{"compound": "PbGdAgSe3", "space_group": "P21/m", "method": "r2SCAN+rVV10", "mean Bader basin volume (Ag) [Å³]": 19.1, "mean Bader basin volume (Pb) [Å³]": 25.1, "mean Bader basin volume (Gd) [Å³]": 17.2, "mean Bader basin volume (Se) [Å³]": 31.2}
{"compound": "YNi", "space_group": "Cmcm", "method": "r2SCAN", "mean Bader basin volume (Y) [Å³]": 16.9, "mean Bader basin volume (Ni) [Å³]": 23.3}